3C-silicon carbide, substitutional Cd on the C site, defect conc. 1E20/cm3, q = +1, 3 unpaired e⁻, excl. free-carrier scattering / PBEsol (partly with r²SCAN force constants) + T-matrix and Boltzmann transport (remark: the same calculation in r2SCAN missed its lab check on dopants that give free carriers; the defect's scattering is probably a little low; leaves out scattering by the defect's spin or reorientation; may not be converged in the phonon mesh; from a small supercell, whose images affect the defect strongly) / lattice thermal conductivity κ_L at 300 K for a boundary mean free path of 20 nm: 28.0 W m-1 K-1 / lattice thermal conductivity κ_L at 300 K for a boundary mean free path of 100 nm: 60.4 W m-1 K-1 / lattice thermal conductivity κ_L at 300 K for a boundary mean free path of 1000 nm: 103 W m-1 K-1